According to PET-MAD-S 1.6+D3(BJ) (machine-learned potential), ordered Hf$_{0.5}$Zr$_{0.5}$S$_{1.5}$Se$_{0.5}$ in #6 has a Hill shear modulus of 22.30 GPa and a Hill Young's modulus E$_{H}$ of 55.13 GPa.
At the WC level, a slab model of the (11$\bar{2}$0) surface of AlBAs$_{2}$ (thickness ≈ 9 Å, indexed as {110} in the underlying cubic cell) shows a calculated smallest valence-to-conduction band gap at the same k-point of 0.827 eV.
According to PBE, In$_{5}$GaP$_{2}$As$_{4}$ in #1 has a calculated energy gap between occupied and unoccupied states of 0.000 eV.
At the r²SCAN level, the (010) surface of TiTaAl$_{4}$ in #38 (film thickness 7.7 Å) shows an average DOS within approximately ±0.2 eV of the Fermi level of 0.440 states/eV per atom.
According to HSE06@PBE, CdGeCl$_{6}$ in #146 has a calculated smallest valence-to-conduction band gap at the same k-point of 3.809 eV.
At the PET-OMat-S (machine-learned potential) level, Si substituting for Sb in rock-salt SnSb in Fm-3m (1 in 16) shows an energy of substitution of 1.0 eV.
According to HSE06@PBE, an atomically thin sheet of ZrSnSSe$_{3}$ in #8 (2-layer) (remark: doubtful) has an electron affinity (EA) of 5.0 eV.
At the HSE06 level, insoluble anhydrite (calcium sulfate) shows a calculated energy band gap of 8.1 eV.
According to PET-OMAD-S (machine-learned potential), PtCuAl$_{3}$ in #156 (remark: without LO-TO splitting) has an ω$_{max}$(Γ) of 362 1/cm.
At the r²SCAN level, the (100) surface of CaZnBiF in #129 (film thickness 8.4 Å) shows an electron affinity (EA) of 2.4 eV.
According to PBEsol, a neutral As-on-Nb antisite (site 2 of 2) in NbMoAs2 in P-3m1 (32-atom cell) has a mean outward relaxation of the nearest neighbours around the defect of 0.034 Å and a maximum change in position of a host atom of 0.238 Å.
At the PET-MAD-S 1.6+D3(BJ) (machine-learned potential) level, an atomically thin sheet of ordered Ga$_{0.5}$Al$_{0.5}$Te in #156 (number of layers: 1) shows a cleavage energy E$_{cl}$ of 0.2 J m-2.
According to CHGNet 0.3.0 (machine-learned potential), the (100) surface of TaPt$_{3}$ in #59 (film thickness 4.6 Å) has a surface energy γ of 0.8 J m-2.
At the PET-OMat-S (machine-learned potential) level, a neutral Ge-on-Zn antisite defect (Ge$_\text{Zn}$) in kesterite-type Cu$_{2}$ZnGeTe$_{4}$ (biaxially strained by +0.8% in the (001) plane, supercell of 40 atoms, pure-element chemical potentials) shows a defect formation energy of 1.5 eV.
At the PBEsol level, InGa2Al2As5 in I-4m2 shows a heat of formation of -0.3 eV atom⁻¹.
According to AM05, Pb$_{2}$MgMoO$_{6}$ in #87 has an average volume per atom of 13 A^3/atom.
At the PET-OMAD-S (machine-learned potential) level, Rb substituting for K in KAu4Sn2 in I4/mcm (1 in 4) shows an energy of substitution of 0.2 eV.
At the MACE-MPA-0 (machine-learned potential) level, a neutral B vacancy (V$_\text{B}$) in cristobalite-type boron arsenate in #82 (30-atom supercell, referenced to the pure elements) shows a defect formation energy of 10.1 eV.
At the PBEsol+D3 level, the (010) surface of CdHg2Zn3Se6 in Cm (6.3 Å film) shows an E$_{vac}$ − E$_{VBM}$ of 5.7 eV.
At the r²SCAN level, HfNbTiGeO$_{8}$ in #16 shows a highest spin moment of any atom of 0.626 μB.
At the PBE level, Si replacing Al (Si$_\text{Al}$) in alpha-alane (aluminum hydride) (-1.6% biaxial strain in the (0001) plane, 1/16 doping) shows a unit-cell edge length a of 4.419 Å, a cell parameter along the c axis of 12.09 Å, a doped-site bond distance d$_{avg}$, averaged over the 6 nearest neighbours of 1.619 Å and a change in average atomic volume of 1.707 %.
According to PBEsol, Cd replacing Ag (Cd$_\text{Ag}$) (site 1 of 2) in Ag$_{4}$CuAl$_{5}$ in #187 (8.33% Cd doping) has a unit-cell edge length a of 2.906 Å, a cell parameter along the c axis of 21.70 Å, a doped-site bond distance d$_{avg}$, averaged over the 12 nearest neighbours of 2.884 Å and a change in average atomic volume of 1.101 %.
At the PBE level, Ag replacing Ru (Ag$_\text{Ru}$) in TiNbRu$_{2}$ in #225 (1 out of 16) shows an energy of substitution of 1.8 eV.
According to PBEsol, a sheet of BiSbSTe2 (remark: doubtful) has an E$_{vac}$ − E$_{VBM}$ of 5.2 eV.